crystal & space group & case & theory & remark & result \\
\hline
amorphous In-Ga-Zn-O (In:Ga:Zn = 3:2:1) & - & O atom (bonded to 2 Ga and 1 Zn at 1.79 to 1.95 Å), defect-free, quenched sample 1 & r²SCAN with semicore states & such values missed their lab check; a learned potential made the glass & quadrupole coupling C_Q of ¹⁷O 4.03 MHz \\
Ru(10$\bar{1}$5) with adsorbed CH$_{3}$ & - & - & detailed balance with unit sticking on optB88-vdW//rev-vdW-DF2 & the same calculation in rev-vdW-DF2 missed its lab check on binding energies & log10 of the desorption rate constant in s⁻¹ (200 °C) -10.1; log10 of the desorption rate constant in s⁻¹ (300 °C) -5.6; log10 of the desorption rate constant in s⁻¹ (400 °C) -2.4 \\
glassy Si$_{3}$N$_{4}$ & - & reaction Si-N + NH3 → Si-NH2 + H-N of one molecule with one Si-N bond, at one 1.65 Å bond picked for a low transition state and for a low product, with the attacked Si bonded to 4 N, and the leaving N to 3 Si at angles of 118° and 132° to the bond & PBE0-D3(BJ) on r²SCAN+rVV10 geometries & not checked against measurements; a learned potential made the glass & energy of the molecule beside the bond before it reacts (relative to the free gas and the empty glass) -0.92 eV \\
single S-for-Ni substitution 3.8 Å under the terminating Si plane of NiSi$_{2}$(111) & - & S relaxes off the site & BEEF-vdW on rescaled rev-vdW-DF2 geometries & the same calculation in rev-vdW-DF2 missed its lab check on pure metals & substitution energy (S taken from gaseous H2S minus H2, Ni returned to ferromagnetic solid Ni) 3.89 eV \\
dissociation of adsorbed C$_{2}$H$_{4}$ into 2 adsorbed CH$_{2}$ on the Si-terminated tetragonal WSi$_{2}$(112) surface & - & - & harmonic transition-state theory on rev-vdW-DF2 & this method missed its lab check on barriers & log10 of the forward rate constant in s⁻¹ (200 °C) -4.2; log10 of the forward rate constant in s⁻¹ (300 °C) -1.1; log10 of the forward rate constant in s⁻¹ (400 °C) 1.1; log10 of the reaction probability per collision from the gas (300 °C) -6.5 \\
cubic InP & F$\bar{4}$3m & Cu in an interstitial position ($\mathrm{Cu_{i}}$), with the pure elements as reservoirs & HSE06 & a lower state may be missing; not checked against measurements & formation energy with Fermi level in mid gap 0.82 eV; most stable charge with Fermi level in mid gap 1 e; formation energy with Fermi level at valence band top (charge +1) 0.12 eV \\
gas-phase reaction GeH3(OiPr) → GeH2(OiPr) + H & - & - & a collision-limit estimate on PBE0-D3(BJ) & not checked against measurements & log10 of an upper bound on the high-pressure rate constant in s⁻¹ (200 °C) -19.7; log10 of an upper bound on the high-pressure rate constant in s⁻¹ (300 °C) -13.3; log10 of an upper bound on the high-pressure rate constant in s⁻¹ (400 °C) -8.8 \\
clean Ge(001)-2×1 with +1.5% in-plane biaxial strain & - & reaction SiH4(g) → SiH3* + H* (dissociative adsorption) at the two atoms of one dimer (bare Ge and bare Ge), 2.64 nm² cell & RPBE//r²SCAN+rVV10 & r2SCAN+rVV10 missed its lab check on barriers & activation barrier (from the adsorbed state) 0.51 eV; transition-state energy (relative to the separated reactants) 0.70 eV; reverse barrier 1.55 eV; overall barrier (largest rise from any state to a later one) 0.70 eV \\